bare molybdenum(110), reaction toluidine → C7H8N* + H* (by N-H scission; toluidine = p-toluidine), surface cell area 1.12 nm², p = 10 Pa | transition-state theory on rev-vdW-DF2//r2SCAN+rVV10 (remark: this method missed its lab check on sticking probabilities; with estimated vibrations) | log10 of the forward rate constant from the adsorbed state (s⁻¹) at 250 °C: 5.4
InGaZnO₄ in a low-density amorphous state at 5.53 g/cm³, In atom (neighbours O at 2.10, 2.11 and 2.13 Å; nearest metal Zn at 3.08 Å; 2.24 Å from the defect) with the most spin in its sphere at an O vacancy holding one H (charge 0; as H on metal; the missing O was bonded to 1 In, 1 Ga and 2 Zn; nearest metals Ga at 1.9 Å, Zn at 2.0 Å, In at 2.2 Å, Zn at 2.7 Å and Ga at 3.5 Å) | LAK on r2SCAN geometries (remark: a learned potential made the glass; it may ionize in a larger cell; this form is never the stable one in HSE06) | s-orbital spin population in the atom's PAW sphere: 0.218 electrons | on-site p spin magnetisation within the PAW radius: 0.090 electrons | nd↑ − nd↓ in the atom's PAW sphere: -0.008 electrons
SiCl4 adsorbed on hydroxylated wurtzite ZnO(10-10), with 3.0 terminal OH, 3.0 bridging OH and 3.0 H2O per nm², coverage 0.75 per nm², intact | r2SCAN+rVV10 in VASP (remark: not checked against measurements; partly dissociated, with a bond stretched by over 18%; at best metastable, as a reacted form is lower in r2SCAN+rVV10; a bond of the surface opens) | electronic adsorption energy ΔE_ads, exothermic negative: -0.85 eV
[Si(C₂H₄NO₂)(OH)₄]⁻ + C₂H₅NO₂ = [Si(C₂H₄NO₂)₂(OH)₃]⁻ + H₂O (aqueous), ligand, in any protonation state: glycinate | r2SCAN-D4/SMD//B3LYP-D4 with no outer waters (remark: not checked against measurements, and ωB97M-V/SMD's mean absolute error on binding constants is 8.1 log units) | decadic logarithm of Keq at 25 °C: -4.2